{"formula": "Au1 Na1 Se2(010)", "sg": "P21/c", "case": "slab thickness = 8.4 Å", "xc": "vdW-DF-cx", "remark": "doubtful: it includes the strain energy of another functional's geometry", "surface energy [J/m²]": 0.7}
{"formula": "Co1 Ni2 Pt1(110)", "sg": "P4mm", "case": "slab thickness = 5.5 Å", "xc": "HSEsol", "remark": "doubtful: it includes the strain energy of another functional's geometry", "surface energy [J/m²]": 2.0}
{"formula": "Pd1 Sb1 Sr1(11-20)", "sg": "P-6m2", "case": "slab thickness = 11.3 Å", "xc": "r²SCAN", "surface energy [J/m²]": 0.9}
{"formula": "F1 La1 O3 Se1(010)", "sg": "P-1", "case": "slab thickness = 13.4 Å", "xc": "HSEsol", "remark": "doubtful: it includes the strain energy of another functional's geometry", "surface energy [J/m²]": 0.6}
{"formula": "Co4 Cu1 Se8(001)", "sg": "F-43m", "case": "slab thickness = 14.6 Å", "xc": "HSE", "remark": "doubtful: it includes the strain energy of another functional's geometry", "surface energy [J/m²]": 0.5}
{"formula": "Co1 Nb1 P1(10-10)", "sg": "P-62m", "case": "slab thickness = 10.4 Å", "xc": "HSE", "remark": "doubtful: it includes the strain energy of another functional's geometry", "surface energy [J/m²]": 2.9}
{"formula": "Mo1 Ni2 Ti3(110)", "sg": "P4/mmm", "case": "slab thickness = 6.6 Å", "xc": "r²SCAN", "surface energy [J/m²]": 2.2}
{"formula": "La6 S2 Sb1 Te3(010)", "sg": "C2/m", "case": "slab thickness = 6.5 Å", "xc": "r²SCAN+SOC", "remark": "doubtful: it includes the strain energy of another functional's geometry", "surface energy [J/m²]": 0.9}
{"formula": "Ag1 Al5(10-10)", "sg": "P-3m1", "case": "slab thickness = 12.4 Å", "xc": "r²SCAN", "surface energy [J/m²]": 1.0}
{"formula": "Ga1 In1 P2(11-20)", "sg": "R-3m", "case": "slab thickness = 6.0 Å", "xc": "GGA-PBEsol", "surface energy [J/m²]": 0.8}
{"formula": "Bi2 Cs1 Na5(11-20)", "sg": "P3m1", "case": "slab thickness = 5.4 Å", "xc": "GGA-PBEsol", "surface energy [J/m²]": 0.3}
{"formula": "Au2 Cs1 Rb1(010)", "sg": "Amm2", "case": "slab thickness = 12.3 Å", "xc": "N12", "remark": "doubtful: it includes the strain energy of another functional's geometry", "surface energy [J/m²]": 0.3}
{"formula": "Pd7 Rh2(10-10)", "sg": "P-31m", "case": "slab thickness = 4.1 Å", "xc": "HSE", "remark": "doubtful: it includes the strain energy of another functional's geometry", "surface energy [J/m²]": 1.7}
{"formula": "NbMoN", "sg": "P3m1", "case": "(11-20) surface, 6.2 Å film", "xc": "r²SCAN", "surface energy [J/m²]": 2.2}
{"formula": "Mg2PtSn", "sg": "P63/mmc", "case": "(0001) surface, 12.6 Å film", "xc": "PET-MAD-S 1.6 (machine-learned potential)", "surface energy [J/m²]": 1.1}
{"formula": "As2 Ir1 La1(11-20)", "sg": "R-3m", "case": "slab thickness = 8.1 Å", "xc": "r²SCAN", "surface energy [J/m²]": 1.2}
{"formula": "Mo5 Nb1(010)", "sg": "C2/m", "case": "slab thickness = 6.7 Å", "xc": "WC", "remark": "doubtful: it includes the strain energy of another functional's geometry", "surface energy [J/m²]": 3.2}
{"formula": "SrGaBi", "sg": "Pnma", "case": "(110) surface, 8.4 Å film", "xc": "rev-vdW-DF2", "remark": "doubtful: it includes the strain energy of another functional's geometry", "surface energy [J/m²]": 0.6}
{"formula": "Au1 Bi1 Ca1 Se3(010)", "sg": "P21/m", "case": "slab thickness = 8.1 Å", "xc": "SCAN+rVV10", "remark": "doubtful: it includes the strain energy of another functional's geometry", "surface energy [J/m²]": 0.5}
{"formula": "SrCuSb", "sg": "P63/mmc", "case": "(11-20) surface, 8.9 Å film", "xc": "optPBE-vdW", "remark": "doubtful: it includes the strain energy of another functional's geometry", "surface energy [J/m²]": 0.8}
{"formula": "Nb1 Zn5 Zr4(110)", "sg": "P4/mmm", "case": "slab thickness = 7.1 Å", "xc": "HSE", "remark": "doubtful: it includes the strain energy of another functional's geometry", "surface energy [J/m²]": 1.8}
{"formula": "Cu1 Pd6 Zn2(100)", "sg": "Fmmm", "case": "slab thickness = 8.0 Å", "xc": "PET-OMAD-S (machine-learned potential)", "surface energy [J/m²]": 1.7}
{"formula": "Hf2 N1 Zr1(100)", "sg": "Pnna", "case": "slab thickness = 11.1 Å", "xc": "PET-MAD-S 1.6 (machine-learned potential)", "surface energy [J/m²]": 2.7}
{"formula": "Ga2 Ru1 Y6(10-10)", "sg": "P-62m", "case": "slab thickness = 13.4 Å", "xc": "GGA-PBEsol", "surface energy [J/m²]": 1.1}